Simulation summary

At the PBEsol level, Sr<sub>2</sub>Mg<sub>3</sub>O<sub>5</sub> (space group Immm) shows a ρ<sub>calc</sub> of 4.255 g/cc, an average nearest-neighbour interatomic distance of 2.135 angstrom, a cell parameter a of 3.356 angstrom, a unit-cell edge length b of 4.107 angstrom and an average distance from the Mg site to its first coordination shell of 2.036 angstrom.
At the r2SCAN level, Ba3LaC4 (space group I4/mmm) shows a ρ<sub>calc</sub> of 5.307 g/cc, an average nearest-neighbour interatomic distance of 2.527 angstrom, a cell parameter a of 5.959 angstrom, a cell parameter along the c axis of 10.56 angstrom and a mean C-site bond distance (CN = 6) of 2.875 angstrom.
According to r2SCAN, NaTlInNbTe<sub>4</sub> (space group I222) has a ρ<sub>calc</sub> of 5.643 g/cc, an average nearest-neighbour interatomic distance of 2.903 angstrom, a cell parameter a of 7.803 angstrom, a unit-cell edge length b of 8.299 angstrom, a cell parameter along the c axis of 8.593 angstrom and a mean Na-site bond distance (CN = 14) of 3.862 angstrom.
According to r2SCAN, Sc<sub>2</sub>SbTe (space group P4/mmm) has a ρ<sub>calc</sub> of 5.545 g/cc, an average nearest-neighbour interatomic distance of 2.935 angstrom, a cell parameter a of 4.160 angstrom, a cell parameter along the c axis of 5.870 angstrom and a shortest interatomic distance involving Sc of 2.935 angstrom.
According to r2SCAN, Mg<sub>6</sub>NiPtPd<sub>4</sub> (space group I4/mmm) has a ρ<sub>calc</sub> of 7.450 g/cc, an average nearest-neighbour interatomic distance of 2.708 angstrom, a cell parameter a of 4.258 angstrom, a cell parameter along the c axis of 20.29 angstrom, a mean nearest-neighbour (NN) distance of platinum for a coordination number of 12 of 2.796 angstrom and a mean nearest-neighbour (NN) distance of nickel for a coordination number of 12 of 2.796 angstrom.
According to HSE06, MgPbHg<sub>2</sub>S<sub>4</sub> (space group I-42m) has a ρ<sub>calc</sub> of 5.817 g/cc, an average nearest-neighbour interatomic distance of 2.533 angstrom, a cell parameter a of 6.107 angstrom, a cell parameter along the c axis of 11.65 angstrom and a mean Pb-site bond distance (CN = 4) of 2.830 angstrom.
At the HSE06 level, Y<sub>3</sub>Sc<sub>2</sub>Ga<sub>2</sub>N<sub>7</sub> (space group I4/mmm) shows a ρ<sub>calc</sub> of 5.671 g/cc, an average nearest-neighbour interatomic distance of 2.163 angstrom, a cell parameter a of 3.311 angstrom, a cell parameter along the c axis of 31.75 angstrom and a mean Ga-site bond distance (CN = 6) of 2.278 angstrom.
At the r2SCAN level, CdZn3Se4 (space group Amm2) shows a ρ<sub>calc</sub> of 5.097 g/cc, an average nearest-neighbour interatomic distance of 2.467 angstrom, a cell parameter a of 4.098 angstrom, a unit-cell edge length b of 9.824 angstrom, a cell parameter along the c axis of 10.11 angstrom and a mean Se-site bond distance (CN = 4) of 2.511 angstrom.
According to r2SCAN, BaCu2AsP (space group I4mm) has a ρ<sub>calc</sub> of 6.129 g/cc, an average nearest-neighbour interatomic distance of 2.567 angstrom, a cell parameter a of 4.065 angstrom, a cell parameter along the c axis of 12.14 angstrom and a mean Cu-site bond distance (CN = 4) of 2.393 angstrom.
According to r2SCAN, Zn3CdSSe3 (space group R3m) has a ρ<sub>calc</sub> of 6.263 g/cc, an average nearest-neighbour interatomic distance of 2.643 angstrom, a cell parameter a of 3.774 angstrom, a cell parameter along the c axis of 37.24 angstrom and a mean Zn-site bond distance (CN = 6) of 2.647 angstrom.
At the r2SCAN level, HgPb<sub>3</sub>Se<sub>3</sub>Te (space group R3m) (at 2 GPa) shows a ρ<sub>calc</sub> of 8.960 g/cc, an average nearest-neighbour interatomic distance of 2.822 angstrom, a shortest Pb–neighbor distance in the first coordination shell of 2.968 angstrom, a longest Pb–X distance (X = first-shell neighbor) of 3.515 angstrom and a relative change in volume ΔV/V<sub>0</sub> of -15.05 %.
At the r2SCAN level, CsCl-type iron monoaluminide shows a ρ<sub>calc</sub> of 5.936 g/cc, an average nearest-neighbour interatomic distance of 2.469 angstrom, a cell parameter a of 2.851 angstrom and a mean Fe-site bond distance (CN = 12) of 2.596 angstrom. When FeAl (Pm-3m) is measured, the density is 5.56 g/cm³ and a = 2.89 Å (simple cubic).
According to r2SCAN, FePtSi<sub>2</sub> (space group P4/mmm) has a ρ<sub>calc</sub> of 10.11 g/cc, an average nearest-neighbour interatomic distance of 2.545 angstrom, a cell parameter a of 4.025 angstrom, a cell parameter along the c axis of 3.115 angstrom and a mean Pt-site bond distance (CN = 8) of 2.545 angstrom.
According to r²SCAN+D3(BJ), Ta<sub>2</sub>AgBr<sub>12</sub> (space group P-1) (remark: doubtful: two programs disagree under rVV10) has a ρ<sub>calc</sub> of 5.298 g/cc.
At the r2SCAN level, LaSnP<sub>2</sub> (space group P4/mmm) shows a ρ<sub>calc</sub> of 5.202 g/cc, an average nearest-neighbour interatomic distance of 2.934 angstrom, a mean nearest-neighbour (NN) distance of tin for a coordination number of 6 of 2.944 angstrom and a mean nearest-neighbour (NN) distance of lanthanum for a coordination number of 6 of 2.944 angstrom.
According to r2SCAN, SrMgCo<sub>2</sub>Si<sub>2</sub> (space group P-3m1) has a ρ<sub>calc</sub> of 4.586 g/cc, an average nearest-neighbour interatomic distance of 2.493 angstrom, a cell parameter a of 4.077 angstrom, a cell parameter along the c axis of 7.192 angstrom and a mean Co-site bond distance (CN = 7) of 2.439 angstrom.
At the r2SCAN level, SrPdH<sub>6</sub> (space group R-3m) shows a ρ<sub>calc</sub> of 4.006 g/cc, an average nearest-neighbour interatomic distance of 1.750 angstrom, a cell parameter a of 4.827 angstrom, a cell parameter along the c axis of 12.33 angstrom and a mean Pd-site bond distance (CN = 6) of 1.618 angstrom.
According to r2SCAN, ordered In<sub>0.6</sub>Al<sub>0.4</sub>As (space group I-4m2) has a ρ<sub>calc</sub> of 4.920 g/cc, an average nearest-neighbour interatomic distance of 2.553 angstrom, a cell parameter a of 4.192 angstrom, a cell parameter along the c axis of 29.69 angstrom and a mean As-site bond distance (CN = 4) of 2.570 angstrom.
At the r2SCAN level, RhRu<sub>2</sub>Al<sub>3</sub> (space group P4/mmm) shows a ρ<sub>calc</sub> of 8.075 g/cc, an average nearest-neighbour interatomic distance of 2.570 angstrom, a cell parameter a of 2.976 angstrom, a cell parameter along the c axis of 8.960 angstrom and a mean Ru-site bond distance (CN = 8) of 2.570 angstrom.
According to r2SCAN, ZrSiCSn (space group P3m1) has a ρ<sub>calc</sub> of 5.419 g/cc, an average nearest-neighbour interatomic distance of 2.139 angstrom, a cell parameter a of 3.355 angstrom, a cell parameter along the c axis of 7.859 angstrom and a mean Zr-site bond distance (CN = 4) of 2.882 angstrom.
According to HSE06, K<sub>3</sub>MgCdBiO<sub>6</sub> (space group C2) has a ρ<sub>calc</sub> of 5.349 g/cc, an average nearest-neighbour interatomic distance of 2.276 angstrom, a cell parameter a of 5.724 angstrom, a unit-cell edge length b of 9.922 angstrom, a cell parameter along the c axis of 6.400 angstrom and a ∠(a, c) of the conventional cell of 107.3 deg.
At the r2SCAN level, half-Heusler LiZnAs (space group F-43m) (-1% uniaxial strain along [110]) shows a ρ<sub>calc</sub> of 4.778 g/cc, an average nearest-neighbour interatomic distance of 2.545 angstrom, a shortest Li–neighbor distance in the first coordination shell of 2.546 angstrom, a longest Li–X distance (X = first-shell neighbor) of 2.558 angstrom and a mean strain normal to the load axis of 0.184 %. Measurements on unstrained LiZnAs (zincblende, F-43m) find a density of 4.58 g/cm³.
At the HSE06 level, Cd<sub>3</sub>Hg<sub>2</sub>S<sub>4</sub>Se (space group R3m) shows a ρ<sub>calc</sub> of 5.959 g/cc, an average nearest-neighbour interatomic distance of 2.565 angstrom, a cell parameter a of 4.208 angstrom, a cell parameter along the c axis of 51.55 angstrom and a mean Hg-site bond distance (CN = 4) of 2.570 angstrom.
At the r2SCAN level, ordered Cs<sub>0.75</sub>Rb<sub>0.25</sub>Cl (space group Cmmm) shows a ρ<sub>calc</sub> of 3.146 g/cc, an average nearest-neighbour interatomic distance of 3.420 angstrom, a cell parameter a of 9.789 angstrom, a unit-cell edge length b of 13.83 angstrom, a cell parameter along the c axis of 4.883 angstrom and a mean Cl-site bond distance (CN = 6) of 3.458 angstrom.